First-principles data

AmSeS (P2<sub>1</sub>/c); r2SCAN; saturation magnetic polarisation J<sub>s</sub>: 1.07 T; spin polarization at the Fermi level: 91 %
Ca<sub>2</sub>PCl (C2/c); r2SCAN+rVV10; NN Ca–P separation: 2.80 Å; NN Ca–Cl separation: 2.95 Å
Ca<sub>4</sub>MgAl<sub>3</sub> (Pbcm); r2SCAN; calculated E<sub>gap</sub>: 0.00 eV
Y<sub>2</sub>Ir<sub>2</sub>In<sub>3</sub> (C2/m); r2SCAN; V<sub>zz</sub> at the Y nucleus: -7.14 ×10²¹ V/m²; asymmetry parameter of the electric field gradient at Y: 0.40
Mn<sub>4</sub>SnS<sub>8</sub> (R-3m); r2SCAN; net spin moment: 1.08 μB/atom
TbNi2Sb2 (P4/nmm); r2SCAN; interband ε<sub>2</sub> averaged over 800–2500 nm: 33
CaMg<sub>14</sub>Ti (P-6m2); r2SCAN; formation energy from the elements: 0.06 eV atom⁻¹
HfTi<sub>2</sub>Ni<sub>3</sub>PdAs<sub>4</sub> (Pm); r2SCAN; V<sub>zz</sub> at the Hf nucleus: -8.39 ×10²¹ V/m²; asymmetry parameter of the electric field gradient at Hf: 0.21; Hf quadrupolar coupling magnitude: 684 MHz; highest NQR transition frequency for Hf: 146 MHz
Cd<sub>3</sub>MnSe<sub>4</sub> (P-43m); r2SCAN+rVV10; effective mass of electrons: 0.16 m_e
CuIn<sub>2</sub>Se<sub>3</sub>S (P1); r2SCAN+rVV10; Im ε<sub>inter</sub> at ħω = 3 eV: 5.1; Im ε<sub>inter</sub> at ħω = 5 eV: 8.8
CuAl<sub>2</sub>Se<sub>3</sub>I (Cm); r2SCAN+rVV10 shifted to the HSE06 gap; calculated absorption threshold measured from the band-gap energy: 0.45 eV; direct absorption edge (α = 10 μm⁻¹): 3.85 eV; linear absorption coefficient (direct transitions, 589 nm): 0.00 per μm; theoretical maximum power conversion efficiency of a 0.5 μm thick solar cell from direct absorption: 7.9 %
CsEuSiS<sub>4</sub> (P2<sub>1</sub>2<sub>1</sub>2<sub>1</sub>); r2SCAN+rVV10; V<sub>zz</sub> at the Cs nucleus: 6.50 ×10²¹ V/m²; asymmetry parameter of the electric field gradient at Cs: 0.34; Cs quadrupolar coupling magnitude: 0.539 MHz; highest NQR transition frequency for Cs: 0.114 MHz; V<sub>zz</sub> at the Si nucleus: -0.92 ×10²¹ V/m²; asymmetry parameter of the electric field gradient at Si: 0.49
Ni9Al2Sb (P4/mmm); r2SCAN+SOC; magnetic anisotropy constant K: -0.062 MJ/m³; magneto-crystalline anisotropy energy E<sub>MCA</sub>: -0.0067 meV per magnetic atom
La<sub>2</sub>Ni<sub>5</sub>Cu<sub>5</sub> (Pmmm); r2SCAN; Im ε<sub>inter</sub> at ħω = 3 eV: 9.9; Im ε<sub>inter</sub> at ħω = 5 eV: 6.9
Zr<sub>5</sub>Pb<sub>3</sub>As (P6<sub>3</sub>/mcm); r2SCAN; reflectance dip wavelength: 390 nm; dip reflectivity R<sub>dip</sub>: 44 %
NaOH (sodium hydroxide) (P2<sub>1</sub>/m); r2SCAN+SOC; r²SCAN bandgap including SOC: 4.30 eV
C5H5ClCuN2O3 (C2/c); r2SCAN+rVV10; 44 component of the elastic stiffness tensor in Voigt notation: 9.5 GPa; 55 component of the elastic stiffness tensor in Voigt notation: 13.3 GPa; 66 component of the elastic stiffness tensor in Voigt notation: 4.2 GPa; 15 component of the elastic stiffness tensor in Voigt notation: 0.6 GPa; 25 component of the elastic stiffness tensor in Voigt notation: 2.7 GPa; 35 component of the elastic stiffness tensor in Voigt notation: -29.8 GPa
Au3Cd5 (I4/mcm); r2SCAN; Au 5d PDOS per atom integrated over occupied states: 9.8; mean energy of the filled gold 5d states measured from the Fermi level: -4.91 eV; Cd 4d PDOS per atom integrated over occupied states: 10; mean energy of the filled cadmium 4d states measured from the Fermi level: -9.43 eV
BaAg<sub>2</sub>Cl<sub>6</sub> (Immm); r2SCAN+rVV10; Ag 4d PDOS per atom integrated over occupied states: 9.5; mean energy of the filled silver 4d states measured from the Fermi level: -3.38 eV; Ba 5p PDOS per atom integrated over occupied states: 6.0; mean energy of the filled barium 5p states measured from the Fermi level: -11.36 eV; Cl 3p PDOS per atom integrated over occupied states: 5.6; mean energy of the filled chlorine 3p states measured from the Fermi level: -2.34 eV
Sr<sub>2</sub>NpHfS<sub>6</sub> (P2<sub>1</sub>/c); r2SCAN; Np 6d PDOS per atom integrated over occupied states: 2.4; Np 5f PDOS per atom integrated over occupied states: 3.9; occupied Np 5f band centre relative to the VBM: -0.70 eV; Hf 5d PDOS per atom integrated over occupied states: 2.6; S 3p PDOS per atom integrated over occupied states: 4.9; occupied S 3p band centre relative to the VBM: -2.04 eV
TlAgNpS<sub>3</sub> (Cmcm); HSE06; calculated E<sub>gap</sub>: 1.84 eV
LaFe2Ge2 (I4/mmm); r2SCAN; La 5d PDOS per atom integrated over occupied states: 2.3; mean energy of the filled lanthanum 5d states measured from the Fermi level: -2.60 eV; La 4f PDOS per atom integrated over occupied states: 0.2; mean energy of the filled lanthanum 4f states measured from the Fermi level: -1.77 eV; Fe 3d PDOS per atom integrated over occupied states: 6.7; mean energy of the filled iron 3d states measured from the Fermi level: -2.71 eV
CeNi2Zn (P63/mmc); r2SCAN; electronic density of states at the Fermi level N(E<sub>F</sub>): 1.07 per eV per atom
CoCr<sub>3</sub>(PO<sub>4</sub>)<sub>4</sub> (Pm); r2SCAN+U; Bader volume averaged over Co sites: 7.9 Å3; Bader volume averaged over Cr sites: 7.9 Å3; Bader volume averaged over P sites: 2.7 Å3; Bader volume averaged over O sites: 13.5 Å3